BaZrO3 (perovskite, 8 f.u.) with 1 In-for-Zr and 1 Nb-for-Zr substitutions, zero-stress geometry in P-1, lowest-energy atomic arrangement found, axes chosen so that a_pc ≤ b_pc ≤ c_pc by PBEsol on r2SCAN+rVV10 geometries (remark: not checked against measurements; its symmetry isn't settled) => average Born effective charge of Ba along the a axis 2.75 e, ⟨Z*_bb⟩ of Ba 2.76 e, Born effective charge along c averaged over all Ba ions 2.78 e, average Born effective charge of Zr along the a axis 6.09 e, ⟨Z*_bb⟩ of Zr 6.10 e, Born effective charge along c averaged over all Zr ions 6.09 e